Simulation summary

Calculations on substitutional Mo on the Ni site at the Σ3 (112)[11̄0] symmetric tilt grain boundary of CsCl-type NiAl (substituting for Ni 1.3 Å from the boundary plane, one solute atom per 0.80 nm²) with DFT (r2SCAN) (remark: not checked against measurements) yield a segregation energy from a substitutional site in bulk NiAl (negative if bound) of -0.09 eV.